First-principles data

the gas-phase dissociative ionization e⁻ + Co(CO)2(NO)(CNMe) → Co(CO)2(CNMe)⁺ + NO + 2 e⁻ (CNMe: methyl isocyanide) was studied in ωB97M-V//ωB97X-D3(BJ) (remark: not checked against measurements; far from the other functionals; spin-contaminated), where its thermochemical threshold energy at 0 K equals 7.46 eV.

Within B2GP-PLYP-D3(BJ)//ωB97X-D3(BJ), the gas-phase dissociative ionization e⁻ + GaH(NMe2) → Ga(NMe2) + H⁺ + 2 e⁻ (remark: not checked against measurements) is found to have a thermochemical threshold energy at 0 K of 14.83 eV.

Within PBE0-D3(BJ)//ωB97X-D3(BJ), the gas-phase dissociative electron attachment e⁻ + CuCp(CO) → CuCp⁻ + CO (remark: not checked against measurements; a structure keeps a stray imaginary mode) is found to have a thermochemical threshold energy at 0 K of 1.21 eV.

the gas-phase dissociative ionization e⁻ + Zn(OH)(Me-amd) → Zn(OH) + Me-amd⁺ (rearranged) + 2 e⁻ (Me-amd: N,N'-dimethylacetamidinato) was studied in PBE0-D3(BJ)//ωB97X-D3(BJ) (remark: not checked against measurements), where its thermochemical threshold energy at 0 K equals 11.70 eV.